Computed values

SiH4 on the Si-terminated (111) facet of TiSi2 (C54 structure) after preadsorption of 4.4 CH3CH(CH3)O per nm², supercell area of 1.36 nm² by rev-vdW-DF2 (remark: the surface itself rearranges; the layer rearranges into a lower form than its reference; an adsorbed state may be short-lived; it may split as it lands; the search may have missed a lower arrangement of the layer) → q_Bader(ads) 0.00 e, Δφ on adsorption 0.01 eV, highest harmonic wavenumber of the adsorbate 2185 cm^-1
free-standing HfO2 slab (parent phase: polar orthorhombic Pca21, orientation: (101), cation layers: 12), P ∥ c, 3 H2O(ads) per face and 1 H⁺ transferred (+ face → − face) per 36 Å² cell by r2SCAN+rVV10 (remark: not checked against measurements) → ECN of cation layer 1 from the P+ surface 6.2, ECN of cation layer 2 from the P+ surface 7.2, ECN of cation layer 3 from the P+ surface 6.8, ECN of cation layer 4 from the P+ surface 6.8, ECN of cation layer 5 from the P+ surface 6.8, ECN of cation layer 6 from the P+ surface 6.8
cleavage of boron from surface-bound BBB, with B2 and B both staying adsorbed, on tetragonal WSi2(112) terminated by silicon by harmonic transition-state theory on optB88-vdW//rev-vdW-DF2 (remark: the same calculation in rev-vdW-DF2 missed its lab check on barriers; an adsorbed atom has sunk below the surface; the surface itself rearranges; a lower path, on which other bonds change too, may exist; only an estimate, as no saddle converged) → log10 k_b (s⁻¹ per site, unit coverages) at 300 °C 5.4
reaction Co(Me-amd)* + H* → Co* + HMe-amd* on Co(0001), HMe-amd: N,N'-dimethylacetamidine, Me-amd: N,N'-dimethylacetamidinate by harmonic transition-state theory on RPBE//rev-vdW-DF2 (remark: the saddle is only one stage's, and another may be higher; DFT didn't follow the whole path) → log10 of the forward reaction rate per site in s⁻¹ at unit coverages and 200 °C -6.8, log10 of the forward reaction rate per site in s⁻¹ at unit coverages and 300 °C -3.3, log10 of the forward reaction rate per site in s⁻¹ at unit coverages and 400 °C -0.8, log10 k_b (s⁻¹ per site, unit coverages) at 300 °C 3.0
5-layer stack of BN in Ab Ca Ab Bc Cb stacking, stacking order: bottom → top, anions: uppercase by rev-vdW-DF2 (remark: not checked against measurements) → unit-cell parameter frozen at the single-layer value 2.509 Å, binding energy per interface between layers 21.27 meV/Å², electrostatic potential step Δφ across the slab (vacuum above minus below) 146.5 mV, vertical electric polarisation P_2D (upwards taken as positive) 1.297 pC/m
amorphous indium gallium oxide with an atomic In:Ga ratio of 1:1, O atom (bonded to 2 In and 2 Ga; 2.88 Å from the defect) at an O vacancy holding one H (charge -1; as H on metal; the missing O was bonded to 4 In; nearest metals In at 2.1 Å, In at 2.3 Å, In at 2.3 Å, In at 2.6 Å and Ga at 3.1 Å) by LAK on r2SCAN geometries (remark: such values missed their lab check; a learned potential made the glass; it may ionize in a larger cell; metals trap two of the electrons, and in HSE06 such forms are almost never as stable as charge +1) → ¹⁷O quadrupolar coupling constant C_Q -1.58 MHz
the reaction AlH(CH3)2Cl* + RhCl2* → AlH(CH3)Cl* + Rh(CH3)Cl2* on Al/Rh-terminated RhAl(110) by harmonic transition-state theory on r2SCAN+rVV10//rev-vdW-DF2 (remark: the same calculation in rev-vdW-DF2 missed its lab check on barriers; a bond is so stretched that an adsorbate may be little more than its pieces; the barrier may be far too high, as the path may not begin at the reactant's lowest pose) → log10 of the forward reaction rate per site in s⁻¹ at unit coverages and 200 °C 0.6, log10 of the forward reaction rate per site in s⁻¹ at unit coverages and 300 °C 2.7, log10 of the forward reaction rate per site in s⁻¹ at unit coverages and 400 °C 4.2
antipolar orthorhombic (Pbca) Hf0.5Zr0.5O2 with La on 3.12% of the cation sites, Y on 3.12% of the cation sites and compensating vacancies on 1.56% of the O sites, stress-free, one quasi-random Hf15Zr15LaYO63 cell by r2SCAN+rVV10 (remark: not checked against measurements) → pseudocubic short-axis length 5.029 Å, intermediate pseudocubic lattice constant 5.099 Å, largest pseudocubic lattice parameter 5.261 Å
aqueous Si(OSiH3)F2-OSiH3 + NH2O⁻ reaction (Si–O cleavage, SiO2 cluster model), associative pathway, 3 additional explicit waters, etchant concentration 1 mol/L by r2SCAN-D4/SMD//B3LYP-D4 (remark: this method missed its lab check) → Gibbs free energy of the reactant complex relative to the separated reactants at 25 °C 22.8 kJ mol⁻¹, Gibbs energy of activation for TS1 measured from the separated reactants (Si-O formation and H transfer, 25 °C) 26.9 kJ mol⁻¹, ΔG for forming the first intermediate, an adduct, from the separate reactants at 25 °C -58.0 kJ mol⁻¹, Gibbs free energy of TS2 (Si–O bond formation) relative to the separated reactants at 25 °C -18.0 kJ mol⁻¹, Gibbs free energy of the second intermediate (adduct) relative to the separated reactants at 25 °C -38.1 kJ mol⁻¹, ΔG(separated reactants → Si-O cleavage TS3) at 25 °C 3.7 kJ mol⁻¹
N(CH3)3 on Ni-terminated δ-Ni2Si(100), indexed with b < a < c by rev-vdW-DF2 (remark: this method missed its lab check) → binding energy to the surface (negative if bound) -1.51 eV, E_form (ref. CH4(g), NH3(g), H2(g)) 1.12 eV
gaseous Y(C8H17N2)3 (C8H17N2 has SMILES CC[N-]C(C)=NC(C)(C)C), from the crystal with space group P21/c, 4 formula units per primitive cell, hypothetical packing copied from the Gd analogue by rev-vdW-DF2 → electric dipole moment 0.46 D, average yttrium–nitrogen bond length 2.372 Å
hydroxylated α-Al2O3 substrate, (0001) face, bridging OH site density 15.3 nm⁻², reaction O-H* + WF6 → O-WF5* + HF (first ligand exchange), 1.37 nm² supercell by rev-vdW-DF2//r2SCAN+rVV10 (remark: r2SCAN+rVV10 missed its lab check on barriers) → activation energy from an intermediate 0.43 eV, apparent activation energy (TS relative to the separated reactants) -0.50 eV, reverse activation energy from an intermediate 0.68 eV, ΔE‡_overall, largest rise from any state to a subsequent one, desorption step included 0.74 eV